Simulation summary

aluminum tantalum niobium oxide Al<sub>2</sub>TaNbO<sub>8</sub> [No. 44] by DFT (PBEsol) → speed of sound (longitudinal, polycrystalline) 7.859 km s⁻¹, speed of sound (shear waves, polycrystal) 4.346 km s⁻¹, Debye temperature from elastic constants 662.5 K
Cd3SbBr2Cl [Pm] by DFT (PBEsol) → speed of sound (longitudinal, polycrystalline) 2.287 km s⁻¹, speed of sound (shear waves, polycrystal) 1.156 km s⁻¹, Debye temperature from elastic constants 115.7 K
Ti-Li-Al compound Ti<sub>2</sub>LiAl<sub>3</sub> [No. 65] by DFT (PBEsol) → speed of sound (longitudinal, polycrystalline) 7.381 km s⁻¹, speed of sound (shear waves, polycrystal) 4.413 km s⁻¹, Debye temperature from elastic constants 582.1 K
strontium bismuth molybdenum hydride Sr<sub>4</sub>BiMoH<sub>4</sub> [No. 65] by DFT (PBEsol) → speed of sound (longitudinal, polycrystalline) 3.394 km s⁻¹, speed of sound (shear waves, polycrystal) 1.877 km s⁻¹, Debye temperature from elastic constants 221.2 K
As1 In3 P2 [No. 12] by DFT (PBEsol) → speed of sound (longitudinal, polycrystalline) 4.347 km s⁻¹, speed of sound (shear waves, polycrystal) 2.401 km s⁻¹, Debye temperature from elastic constants 267.1 K
Al5 As2 P3 [No. 44] by DFT (r2SCAN) → speed of sound (longitudinal, polycrystalline) 7.176 km s⁻¹, speed of sound (shear waves, polycrystal) 4.106 km s⁻¹, Debye temperature from elastic constants 489.2 K
Nb-Mo compound NbMo [No. 35] by DFT (PBEsol) → speed of sound (longitudinal, polycrystalline) 5.915 km s⁻¹, speed of sound (shear waves, polycrystal) 2.895 km s⁻¹, Debye temperature from elastic constants 381.8 K [lab value: Nb0.5Mo0.5 (alloy, bcc, Im-3m): Debye temperature 380 K (calorimetric)]
barium calcium silicide BaCaSi<sub>4</sub> [No. 20] by DFT (PBEsol) → speed of sound (longitudinal, polycrystalline) 5.421 km s⁻¹, speed of sound (shear waves, polycrystal) 2.960 km s⁻¹, Debye temperature from elastic constants 346.5 K